Calculated properties

Formula; Case; Theory; Remark; Result
gas-phase dissociation AlMe(NHtBu) → Al(NHtBu) + CH3; -; B2GP-PLYP-D3(BJ)//ωB97X-D3(BJ); not checked against measurements; bond dissociation energy at 0 K 1.65 eV
polar o-HfO2 co-doped on the cation sublattice with Al (6.25%) and Nb (6.25%); (001) film at -2% biaxial strain, one quasi-random Hf28Al2Nb2O64 cell, single domain, axis 1 the long one and 3 along the polarization as counted from fluorite; GGA-PBEsol; not checked against measurements; "C44 90 GPa; C55 92 GPa; C66 120 GPa"
gas-phase abstraction pathway from WO2Cl2 + SiH3 to WO2Cl + SiH3Cl; -; ωB97X-D3(BJ); -; "molar reaction entropy ΔrS at T = 298 K and p = 1 bar 18.2 J/(mol K); reaction zero-point energy change ΔE_ZPE 7.4 kJ/mol"
amorphous InGaZnO4; "O atom (of a hydroxyl; neighbours Ga at 1.85 Å (which has 4 O), Ga at 2.01 Å (6 O); H at 1.006 Å; 1.01 Å from the defect) at interstitial H (charge -1; as a hydroxyl; nearest metals Ga at 2.2 Å, Ga at 2.5 Å, Ga at 2.7 Å, Zn at 2.8 Å and In at 3.0 Å)"; r²SCAN; "not checked against measurements; a learned potential made the glass; metals trap two of the electrons, and in HSE06 such forms are almost never as stable as charge +1; includes a lasting rearrangement of the glass; without the cell's charged background, about 0.2 eV higher per unit of positive charge; with the core hole its sign may differ"; "O 1s binding energy shift without final-state effects, relative to the O average in the defect-free film -0.41 eV; initial-state ΔBE(O 1s) vs. the same atom without the defect 0.63 eV"